Calculated properties

Within HSE12s, PdNi2Sn (space group P4/mmm) is found to have a density of electronic states g(E) within roughly 0.4 eV on either side of the Fermi level of 0.408 states/eV per atom.

Within DFT (PBEsol), Al substituting for Sn in Au2Cu2Sn (space group P4/mbm) (1 in 6) is found to have a density of electronic states g(E) within roughly 0.4 eV on either side of the Fermi level of 0.276 states/eV per atom.

Within DFT (r2SCAN), Sb_Ru in WC-type ruthenium monoboride (1 in 18) is found to have a density of electronic states g(E) within roughly 0.4 eV on either side of the Fermi level of 0.272 states/eV per atom.

hexagonal Al3ErC3 (space group P6_3/mmc, #194) was studied in hybrid DFT (HSE06), where its density of electronic states g(E) within roughly 0.4 eV on either side of the Fermi level equals 0.006 states/eV per atom and its highest spin moment of any atom equals 2.993 Bohr magnetons.

Within DFT (r2SCAN), Al_As in tetragonal CuPd5As (space group P4/mmm, #123) (1 in 4) is found to have a density of electronic states g(E) within roughly 0.4 eV on either side of the Fermi level of 0.587 states/eV per atom.

Within DFT (r2SCAN), tetragonal SnCuPd2 (space group P4/mmm, #123) is found to have a density of electronic states g(E) within roughly 0.4 eV on either side of the Fermi level of 0.387 states/eV per atom.

Within EV93, neutral V_Sr in monoclinic MnCuSrSe3 (space group P2_1/m, #11) (24-atom cell) is found to have a density of electronic states g(E) within roughly 0.4 eV on either side of the Fermi level of 0.458 states/eV per atom, a spin polarization near the Fermi level of 72.52 %, a total spin moment per cell of 14.15 Bohr magnetons and a highest spin moment of any atom of 3.872 Bohr magnetons.

Within hybrid DFT (HSE06), Al_Sn in tetragonal Sn4MoNb (space group I4/mcm, #140) (12.5% Al) (remark: doubtful: this method may have relaxed the cell to another structure than the given one) is found to have a density of electronic states g(E) within roughly 0.4 eV on either side of the Fermi level of 0.420 states/eV per atom.

Ti_Sb in A7 elemental antimony (1 in 32) was studied in HISS, where its density of electronic states g(E) within roughly 0.4 eV on either side of the Fermi level equals 0.343 states/eV per atom.

In_Cu (site 1 of 2) in orthorhombic Cu3Sr2O5 (space group Cmmm, #65) (1 in 12) was studied in PBEsol+D3(BJ), where its density of electronic states g(E) within roughly 0.4 eV on either side of the Fermi level equals 0.215 states/eV per atom.

Mg2ScZn (space group P4mm) was studied in DFT (r2SCAN), where its density of electronic states g(E) within roughly 0.4 eV on either side of the Fermi level equals 0.628 states/eV per atom.

Within DFT (PBEsol), Cr_Pt in Cu3Au-type Pt3V (1 in 24) (remark: doubtful) is found to have a density of electronic states g(E) within roughly 0.4 eV on either side of the Fermi level of 1.019 states/eV per atom, a spin polarization near the Fermi level of 59.28 %, a total spin moment per cell of 7.695 Bohr magnetons and a highest spin moment of any atom of 2.069 Bohr magnetons.

Neutral Al_Ti (site 2 of 3) in tetragonal Al5CoTaTi3 (space group P4mm, #99) (40-atom cell) was studied in r2SCAN-L, where its density of electronic states g(E) within roughly 0.4 eV on either side of the Fermi level equals 0.659 states/eV per atom.

monoclinic AlGa3N3As (space group Cm, #8) was studied in BEEF-vdW, where its density of electronic states g(E) within roughly 0.4 eV on either side of the Fermi level equals 0.042 states/eV per atom.

tetragonal AlCuIr (space group I4mm, #107) was studied in DFT (r2SCAN), where its density of electronic states g(E) within roughly 0.4 eV on either side of the Fermi level equals 0.320 states/eV per atom.

orthorhombic W7FeB4 (space group Amm2, #38) (far pair) was studied in optB86b-vdW, where its density of electronic states g(E) within roughly 0.4 eV on either side of the Fermi level equals 0.593 states/eV per atom, its spin polarization near the Fermi level equals -9.86 %, its total spin moment per cell equals 2.718 Bohr magnetons and its highest spin moment of any atom equals 1.292 Bohr magnetons.

Within DFT (PBEsol), a neutral Ag vacancy (next to 9 Ag and 3 In) in Au3Ag5In4 (space group P3m1) (48-atom cell) is found to have a density of electronic states g(E) within roughly 0.4 eV on either side of the Fermi level of 0.295 states/eV per atom.

Zr2Ti3CrN6 (space group P-1) was studied in DFT (r2SCAN), where its density of electronic states g(E) within roughly 0.4 eV on either side of the Fermi level equals 0.383 states/eV per atom, its spin polarization near the Fermi level equals -10.94 % and its highest spin moment of any atom equals 2.316 Bohr magnetons.

Li_In in D022 InPd3 (1 in 8) was studied in r2SCAN+SOC, where its density of electronic states g(E) within roughly 0.4 eV on either side of the Fermi level equals 0.608 states/eV per atom.

Within HISS, neutral V_Zr (next to 3 Si and 4 Zn) in orthorhombic ZnZr2Si (space group Amm2, #38) (28-atom cell) is found to have a density of electronic states g(E) within roughly 0.4 eV on either side of the Fermi level of 0.468 states/eV per atom.

orthorhombic AlGaZnSc (space group Pmmm, #47) was studied in DFT (PBEsol), where its density of electronic states g(E) within roughly 0.4 eV on either side of the Fermi level equals 0.319 states/eV per atom.

Neutral Ta_Fe in tetragonal FeMo4Ta5 (space group P4/mmm, #123) (40-atom cell) was studied in DFT (r2SCAN), where its density of electronic states g(E) within roughly 0.4 eV on either side of the Fermi level equals 0.698 states/eV per atom, its spin polarization near the Fermi level equals 3.42 % and its highest spin moment of any atom equals 1.800 Bohr magnetons.

Within r2SCAN-L, orthorhombic Sn2Ca5Sb (space group Fmmm, #69) is found to have a density of electronic states g(E) within roughly 0.4 eV on either side of the Fermi level of 0.310 states/eV per atom.

Within vdW-DF-C09, BaSr4La (space group Amm2) is found to have a density of electronic states g(E) within roughly 0.4 eV on either side of the Fermi level of 1.608 states/eV per atom.